First-principles data

Calculations on Mg2Ir3Al9 in Cmcm with r²SCAN yield a Fermi-level DOS projected onto Ir 5d orbitals (per eV per Ir atom) of 0.28 and a Fermi-level DOS projected onto Al 3p orbitals (per eV per Al atom) of 0.28.
With r²SCAN, we obtain for La₂Co₂Ge in C2/c a Fermi-level DOS projected onto La 5d orbitals (per eV per La atom) of 0.44, a Fermi-level DOS projected onto La 4f orbitals (per eV per La atom) of 0.065, a Fermi-level DOS projected onto Co 3d orbitals (per eV per Co atom) of 0.79, a Fermi-level DOS projected onto Ge 4s orbitals (per eV per Ge atom) of 0.022 and a Fermi-level DOS projected onto Ge 4p orbitals (per eV per Ge atom) of 0.29.
With r²SCAN+rVV10, we obtain for Pr4Bi3 in I-43d a Fermi-level DOS projected onto Pr 5d orbitals (per eV per Pr atom) of 1.30, a Fermi-level DOS projected onto Bi 6s orbitals (per eV per Bi atom) of 0.008 and a Fermi-level DOS projected onto Bi 6p orbitals (per eV per Bi atom) of 0.11.
Calculations on Mo4Mn2Al3C3 in C2/c with r²SCAN yield a Fermi-level DOS projected onto Mo 4d orbitals (per eV per Mo atom) of 0.90, a Fermi-level DOS projected onto Mn 3d orbitals (per eV per Mn atom) of 0.57, a Fermi-level DOS projected onto Al 3p orbitals (per eV per Al atom) of 0.14 and a Fermi-level DOS projected onto C 2p orbitals (per eV per C atom) of 0.10.
With r²SCAN, we obtain for Sr₃Pd₂Si₄ in C2/m a Fermi-level DOS projected onto Sr 4d orbitals (per eV per Sr atom) of 0.30, a Fermi-level DOS projected onto Pd 4d orbitals (per eV per Pd atom) of 0.19 and a Fermi-level DOS projected onto Si 3p orbitals (per eV per Si atom) of 0.33.
Calculations on Sc₂Zr₄Ge₃C₃ in C2/c with r²SCAN yield a Fermi-level DOS projected onto Sc 3d orbitals (per eV per Sc atom) of 0.32, a Fermi-level DOS projected onto Zr 4d orbitals (per eV per Zr atom) of 0.45, a Fermi-level DOS projected onto Ge 4s orbitals (per eV per Ge atom) of 0.009, a Fermi-level DOS projected onto Ge 4p orbitals (per eV per Ge atom) of 0.11 and a Fermi-level DOS projected onto C 2p orbitals (per eV per C atom) of 0.045.
With r²SCAN, we obtain for Ca₆Au₂Ga in Fmmm a Fermi-level DOS projected onto Ca 3d orbitals (per eV per Ca atom) of 0.43, a Fermi-level DOS projected onto Au 5d orbitals (per eV per Au atom) of 0.043, a Fermi-level DOS projected onto Ga 4s orbitals (per eV per Ga atom) of 0.039 and a Fermi-level DOS projected onto Ga 4p orbitals (per eV per Ga atom) of 0.49.
Calculations on La₂Au₃As₃ in P6₃/mcm with r²SCAN+rVV10 yield a Fermi-level DOS projected onto La 5d orbitals (per eV per La atom) of 0.073, a Fermi-level DOS projected onto La 4f orbitals (per eV per La atom) of 0.023, a Fermi-level DOS projected onto Au 5d orbitals (per eV per Au atom) of 0.016, a Fermi-level DOS projected onto As 4s orbitals (per eV per As atom) of 0.006 and a Fermi-level DOS projected onto As 4p orbitals (per eV per As atom) of 0.034.
With r²SCAN, we obtain for WGe₂ in I4/mmm a Fermi-level DOS projected onto W 5d orbitals (per eV per W atom) of 0.42, a Fermi-level DOS projected onto Ge 4s orbitals (per eV per Ge atom) of 0.020 and a Fermi-level DOS projected onto Ge 4p orbitals (per eV per Ge atom) of 0.052.
Calculations on HfVB₃ in Cmcm with r²SCAN yield a Fermi-level DOS projected onto Hf 5d orbitals (per eV per Hf atom) of 0.18, a Fermi-level DOS projected onto V 3d orbitals (per eV per V atom) of 0.61 and a Fermi-level DOS projected onto B 2p orbitals (per eV per B atom) of 0.043.
Calculations on BaYSn2 in P4/mmm with r²SCAN yield a Fermi-level DOS projected onto Ba 5d orbitals (per eV per Ba atom) of 0.55, a Fermi-level DOS projected onto Y 4d orbitals (per eV per Y atom) of 0.47, a Fermi-level DOS projected onto Sn 5s orbitals (per eV per Sn atom) of 0.020 and a Fermi-level DOS projected onto Sn 5p orbitals (per eV per Sn atom) of 0.39.
Calculations on Th₂TlH₄ in I4/mcm with r²SCAN yield a Fermi-level DOS projected onto Th 6d orbitals (per eV per Th atom) of 0.26, a Fermi-level DOS projected onto Th 5f orbitals (per eV per Th atom) of 0.21, a Fermi-level DOS projected onto Tl 6s orbitals (per eV per Tl atom) of 0.019, a Fermi-level DOS projected onto Tl 6p orbitals (per eV per Tl atom) of 0.23 and a Fermi-level DOS projected onto H 1s orbitals (per eV per H atom) of 0.011.